Compound, Symmetry, System, Theory, Remark, Calculated energy band gap [eV]
intermetallic Y3Rh2In(110) slab, P4/mmm, 4.8 Å film, HSE06 hybrid DFT, -, 0.0
AsBiHf4P2(11-20) slab, P-6m2, 7.5 Å film, HSE06 hybrid DFT, -, 0.0
intermetallic Mg3TiNi4(110) slab, P4/mmm, 6.3 Å film, HISS, -, 0.0
manganese iron boride Mn2FeB2, P4/mbm, "(101) surface, 7.7 Å film", HSE06 hybrid DFT, -, 0.0
K2AlGaSe4, C2, -, HSE06 hybrid DFT, -, 3.6
CdPb3SSe3, Cm, -, HLE16, -, 1.7
MnZn2N3, Cmc21, -, HSE03, not the ground state, 0.5
Sr2Cu2CoO2Se2, I4/mmm, "(100) surface, 7.8 Å film", DFT (PBEsol), -, 0.0
ordered MgSe0.5Te0.5(11-20) slab, R-3m, 10.0 Å film, DFT-LDA, -, 0.3
molybdenum manganese boride MoMn2B4, Immm, "(100) surface, 7.5 Å film", HISS, -, 0.0
Bi3SeS3, P21/m, "(010) surface, 7.7 Å film", HSEsol, -, 0.9
Al2Ir2MgNiZr3, Amm2, -, r2SCAN meta-GGA, -, 0.0